wurtzite GaN (P63mc), Cr on Ga's site, charge 0, spin 3/2, about C1 symmetry, nucleus: Ga with 4 N at 1.94 to 1.95 Å, 3.21 Å from the atom with the most spin / DD-PBE0 on HSE06 geometries (remark: the isotropic part lacks core polarization) / ⁶⁹Ga isotropic hyperfine coupling: 31.9 MHz / axial hyperfine coupling constant b of ⁶⁹Ga (with A∥ = a + 2b): 1.49 MHz
monoclinic IGZO (InGaZnO4) (#10), Ga self-interstitial, Ga and Zn ordered in rows, charge +2, spin 1/2, about Cs symmetry, nucleus: Ga with 4 O at 1.86 to 1.93 Å and 1 In at 2.47 Å, part of the defect, 2.47 Å from the atom with the most spin / PBEsol on HSE06 geometries (remark: this charge is never the stable one; the isotropic part lacks core polarization) / ⁶⁹Ga isotropic hyperfine coupling: 747 MHz / axial hyperfine coupling constant b of ⁶⁹Ga (with A∥ = a + 2b): 23.6 MHz
beta-Ga2O3 (C2/m), Mg on Ga's site next to a vacancy of O, charge 0, spin 1/2, on the O site with 3 Ga at a mean 1.91 Å and the Ga site with 6 O at a mean 2.00 Å, about C1 symmetry, nucleus: Ga with 3 O at 1.84 to 1.87 Å, with the most spin / r2SCAN on HSE06 geometries (remark: this charge is never the stable one; the isotropic part lacks core polarization; in a test radical the isotropic part was over 25% off the all-electron value) / ⁶⁹Ga isotropic hyperfine coupling: 2401 MHz / axial hyperfine coupling constant b of ⁶⁹Ga (with A∥ = a + 2b): 77.3 MHz
zinc-blende gallium(III) arsenide (#216), defect pair of a vacancy on the As sublattice and H in an interstitial position, charge -1, spin 1/2, about C1 symmetry, nucleus: Ga with 1 H at 1.58 Å and 3 As at 2.44 to 2.47 Å, 3.92 Å from the atom with the most spin / hybrid DFT (HSE06) (remark: this charge is never the stable one; the isotropic part lacks core polarization) / ⁶⁹Ga isotropic hyperfine coupling: 124 MHz / axial hyperfine coupling constant b of ⁶⁹Ga (with A∥ = a + 2b): 7.60 MHz